Simulation summary

Heusler MgNi2Sb, (110)-oriented surface, d_slab = 4.3 Å by HSE → work function 3.71 eV
Mg3Ga, film with its surfaces parallel to the (111) planes, thickness ~12 Å, Al replacing the outermost Ga atoms by GGA-PBEsol → work function 3.78 eV
Au5Ag4Ge [P4/mmm], (110)-oriented surface, d_slab = 8.2 Å by r²SCAN+rVV10 → work function 4.69 eV
PdZrAs2 [P4/nmm], (100)-oriented surface, d_slab = 7.7 Å by GGA-PBEsol → work function 4.59 eV
AuIn8Bi2, film with its surfaces parallel to the (100) planes, thickness: approx. 8 Å, indexing: ordered cell, substitution: Ga for outermost In by v2-sregTM → work function 3.95 eV
Nb2TiSe6 [C2/m], free-standing 2D crystal, 2 monolayers by rVV10 → work function 5.20 eV
Au5Sn2Sb2 [C2/m], (010) surface, 4.4 Å film by GGA-PBEsol (remark: doubtful: the cells may differ in a second way, such as a distortion that only some of them made, so their differences needn't come from the stated change) → work function 4.62 eV
Zr2TiN [Immm], (010)-oriented surface, d_slab = 6.1 Å by HSE → work function 3.18 eV
TiNb7 [I4/mmm], (100) surface, 11.5 Å film by LDA → work function 4.75 eV
RhPt2Pd8 [C2/m], (001) surface, 5.9 Å film by HSE → work function 5.18 eV
Au2Al [Fm-3m], (110)-oriented surface, d_slab = 4.2 Å by HSE → work function 4.71 eV
Ti2Pt [I4/mmm], (100)-oriented surface, d_slab = 9.4 Å by rev-vdW-DF2 → work function 3.92 eV